First-principles data

| compound | system | theory | remark | ³⁹K quadrupole coupling χ = eQV_zz/h [MHz] | Voronoi atomic spin population ρ [electrons] |
|---|---|---|---|---|---|
| 2H-AlN | K on the Al site (K_{Al}), charge +1, spin 3/2, about C3v symmetry, nucleus: K with 5 N at 2.33 to 2.92 Å, part of the defect, 2.33 Å from the atom with the most spin | r2SCAN on HSE06 geometries | a state with opposed spins is lower; the ground state is unsure | -5.24 | 0.131 |